r²SCAN ΔSCF run on amorphous Ga-Zn oxide (Ga:Zn = 1:5), O atom (neighbours Ga at 1.81 Å (which has 4 O), Zn at 1.95 Å (4 O), Zn at 1.95 Å (4 O); 3.22 Å from the defect) at an O vacancy (charge 0; the missing O was bonded to 1 Ga and 3 Zn; nearest metals Zn at 1.4 Å, Zn at 1.8 Å, Zn at 1.9 Å, Ga at 3.0 Å and Zn at 3.4 Å) (remark: not checked against measurements; a learned potential made the glass; includes a lasting rearrangement of the glass) finished: ΔBE(O 1s) relative to the O mean in the defect-free film = -0.43 eV
r²SCAN ΔSCF on HSE06 geometries run on HfO₂/Si(001), O atom (bonded to 3 Hf at 2.10 to 2.20 Å; 2.5 Å from the defect's centre; 2.4 Å into the amorphous HfO2 from the interface) at a Si dangling bond (backed by three Si) with added OH (charge 0; 0.5 Å into the amorphous HfO2 from the interface) in a stack (remark: atoms' shifts narrowly missed their lab check; one small model of the interface) finished: O 1s core-level shift with respect to the mean binding energy in the interior of a-HfO₂ without the defect = 0.25 eV